Calculated properties

slab model of the orthorhombic Pca21 ZrO₂ (101) surface (free-standing, 8 cation layers), polar axis c, at -1.5% biaxial strain, bare by r2SCAN on r2SCAN+rVV10 geometries (remark: not checked against measurements) => relative energy of the identically strained bulk counterpart (unstrained monoclinic P21/c bulk taken as zero) 73.8 meV per cation